Simulation summary

[AM05] cubic InPdRuMg (F-43m): lowest zone-center optical phonon frequency (negative if imaginary) = 157.8 cm⁻¹
[EAM (force field)] orthorhombic Au5Ti (Cmmm): lowest zone-center optical phonon frequency (negative if imaginary) = 65.75 cm⁻¹
[r²SCAN] hexagonal zinc sulfide (P63mc), (0001) biaxial strain, ε = +3%: lowest zone-center optical phonon frequency (negative if imaginary) = 18.35 cm⁻¹, average electronic part of the relative permittivity = 5.446, n_∞ (orientational average) = 2.334, n_e − n_o = -0.044; vs experiment: unstrained ZnS (wurtzite, P63mc): size of the birefringence 0.004 (single crystal, at 1400 nm); unstrained ZnS (zincblende, F-43m): electronic permittivity 5.07, refractive index 2.37 (average index)
[PET-OMat-S (machine-learned potential)] tetragonal Pt2ScYMg (I-4m2), (001) biaxial strain, ε = +0.5%: lowest zone-center optical phonon frequency (negative if imaginary) = 61.54 cm⁻¹
[r²SCAN] tetragonal Ni4Hf (I4/m): lowest zone-center optical phonon frequency (negative if imaginary) = 149.8 cm⁻¹
[r²SCAN] orthorhombic osmium tetraphosphide (C2221): lowest zone-center optical phonon frequency (negative if imaginary) = 130.5 cm⁻¹
[PET-OMat-S (machine-learned potential)] orthorhombic HfCuAgSe3 (Cmcm): lowest zone-center optical phonon frequency (negative if imaginary) = 35.14 cm⁻¹
[GGA-PBEsol] trigonal InGaAsSb (P3m1), under biaxial strain of +1.5% in the (11-20) plane, other dimensions fixed: lowest zone-center optical phonon frequency (negative if imaginary) = 26.42 cm⁻¹